Calculated properties

Formula  Method  Shortest Rh-Rh bond length at the adsorbate/surface interface [angstrom]  Nearest surface Rh distance from adsorbate O [angstrom]  Largest C-C bond length inside the adsorbate [angstrom]  Longest rhodium-carbon bond length in the adsorbate [angstrom]  Rh–O bond length in the adsorbate [angstrom]
RhO(EtCp) adsorbed on Rh(111)  rev-vdW-DF2  2.55  2.00  1.53  2.25  2.02